Crystal; Space group; System; Theory; Remark; Result
Rb2CdF2Br2; I4/mmm; -; SevenNet-0 (machine-learned potential); -; lowest zone-centre optic mode frequency (negative when imaginary) 37.95 cm-1
InAl2As2Sb; P3m1; -; SevenNet-0 (machine-learned potential); -; lowest zone-centre optic mode frequency (negative when imaginary) 46.09 cm-1
Sc6Sn2SiTe3; C2/m; at p = 1 GPa; DFT (r2SCAN); -; lowest zone-centre optic mode frequency (negative when imaginary) 75.84 cm-1
sodium silver aluminum sulfide NaAgAl2S4; I-4; -; CHGNet 0.3.0 (machine-learned potential); -; lowest zone-centre optic mode frequency (negative when imaginary) 45.20 cm-1
Sc6As2PSe3; C2/m; uniaxially strained by -1.2% along [100]; DFT (r2SCAN); -; lowest zone-centre optic mode frequency (negative when imaginary) 98.25 cm-1
barium strontium hafnium oxide BaSrHf2O6; Imm2; -; DFT (r2SCAN); doubtful: two programs disagree under PBEsol; lowest zone-centre optic mode frequency (negative when imaginary) 23.98 cm-1
MgSbS2Br; C2/m; -; hybrid DFT (HSE06); -; lowest zone-centre optic mode frequency (negative when imaginary) 48.21 cm-1
CaPdAl6; P4/mmm; -1.6% biaxial strain in the (001) plane; hybrid DFT (HSE06); -; lowest zone-centre optic mode frequency (negative when imaginary) 110.3 cm-1
ZrPt2S2Te4; P3m1; -; rVV10; -; lowest zone-centre optic mode frequency (negative when imaginary) 24.17 cm-1
vanadium antimonide VSb2; I4/mcm; (110)-plane biaxial strain: -3%, cell clamped out of plane; HISS; -; lowest zone-centre optic mode frequency (negative when imaginary) 135.6 cm-1
Nb-Co-Pt compound NbCo2Pt; Fm-3m; -; hybrid DFT (HSE06); -; lowest zone-centre optic mode frequency (negative when imaginary) 150.4 cm-1
Zr-Au-Ga compound ZrAuGa2; P4/mmm; at p = 1.5 GPa; DFT-PBEsol; -; lowest zone-centre optic mode frequency (negative when imaginary) 70.23 cm-1
TiF; R-3m; -1% biaxial strain in the (0001) plane; rVV10; -; lowest zone-centre optic mode frequency (negative when imaginary) 129.8 cm-1
Zr-Sc-Cd compound Zr3ScCd4; I4mm; -; DFT (r2SCAN); -; lowest zone-centre optic mode frequency (negative when imaginary) 80.32 cm-1
In3TeSeS; P3m1; -; DFT-PBEsol; -; lowest zone-centre optic mode frequency (negative when imaginary) 54.01 cm-1
pyrophyllite dehydroxylate (Al2Si4O11); -; -; rVV10; -; lowest zone-centre optic mode frequency (negative when imaginary) 72.25 cm-1
lanthanum iridium oxide La6IrO12; R-3; ε = +2.4% along [0001], all other strain components zero; DFT (r2SCAN); -; lowest zone-centre optic mode frequency (negative when imaginary) 81.86 cm-1
Ta-Mo compound TaMo4; I4/m; (001) biaxial strain, ε = +1.2%; DFT (r2SCAN); -; lowest zone-centre optic mode frequency (negative when imaginary) 149.8 cm-1
nickel gallium oxide NiGaO3; P63/mmc; (11-20)-plane biaxial strain: +1%, cell clamped out of plane; DFT (r2SCAN); -; lowest zone-centre optic mode frequency (negative when imaginary) 65.99 cm-1
Sr2SiS4; P21/m; -; SevenNet-l3i5 (machine-learned potential); -; lowest zone-centre optic mode frequency (negative when imaginary) -39.80 cm-1
SrPbF6; R-3; on the lattice of SrSnF6; SevenNet-l3i5 (machine-learned potential); -; lowest zone-centre optic mode frequency (negative when imaginary) 75.14 cm-1
potassium rubidium silver oxide KRbAg2O4; Amm2; at p = 5 GPa; DFT (r2SCAN); -; "lowest zone-centre optic mode frequency (negative when imaginary) -35.55 cm-1; average high-frequency dielectric constant 4.477; mean long-wavelength refractive index 2.116"
fluorite-type NiSi2; -; -; hybrid DFT (HSE06); -; lowest zone-centre optic mode frequency (negative when imaginary) 312.7 cm-1
cesium magnesium zinc arsenide CsMgZn3As3; Pmm2; -; DFT (r2SCAN); -; lowest zone-centre optic mode frequency (negative when imaginary) 46.15 cm-1